First-principles data

Cleavage along a (111) plane doped with In at Si sites in cubic CoSi<sub>2</sub> (No. 225) (C1 fluorite type, In density 2.05 nm⁻² (1/4 planar primitive cells), cell kept neutral, split between atomic planes 1.53 Å apart, Si as the outermost layer on each side) was studied in r2SCAN+rVV10 on r2SCAN geometries (remark: not checked against measurements), where its relaxed ΔW<sub>sep</sub> per In atom (bulk-to-surface E<sub>seg</sub>, negative if embrittling) equals -1.68 eV, its relative change in relaxed W<sub>sep</sub> vs. the pure crystal equals -14.3 % and its relaxed work of separation W<sub>sep</sub> (both surfaces combined) equals 3.29 J/m^2.